Simulation summary

Crystal  Symmetry  Case  Method  Remark  Result
SrMo5O8  P2_1/c  gap: HSE06, wavelength: 1000, pitch: 450, height: 499  r²SCAN with the gap of HSE06, with independent particles  -  film's refractive index n at 1000 nm 3.93; film's extinction coefficient k at 1000 nm 0.56
MgCd2ZnTe4  I-42m  -  r²SCAN  -  energy of formation -0.68 eV per atom
Cd4Te3Se  Pmm2  -  r²SCAN+rVV10  -  energy of formation -0.56 eV per atom
CaGd2Te4  I-42d  -  r²SCAN  -  energy of formation -1.66 eV per atom
Gd2Ni2O5  P4/mmm  -  r²SCAN  the magnetic order is undecided  net moment 0.00 μB per atom
TiMoN2  Pmmn  -  r²SCAN  -  shear modulus 216 GPa; Young's modulus 532 GPa
Zn2NI  Pnma  -  r²SCAN  -  energy of formation -0.34 eV per atom
MgHg2CdTe4  I-42m  -  r²SCAN+rVV10  -  volume 34.3 Å³ per atom
Pr2Rh2Ge  C2/c  -  phonons alone in r²SCAN, at 300 K  -  mean free path of electrons at 300 K in r2SCAN, with any correction for spin-orbit coupling 1.6 nm; phonon-limited resistivity at 300 K in r2SCAN, with any correction for spin-orbit coupling 145.97 μΩ cm
SiSe  Pnma  -  r²SCAN+rVV10  -  volume 21.9 Å³ per atom
GeSb4Se7  P-3m1  -  HSE06+D3  -  volume 24.7 Å³ per atom
Ba2V2O7  P-1  -  r²SCANh  -  energy of formation -3.06 eV per atom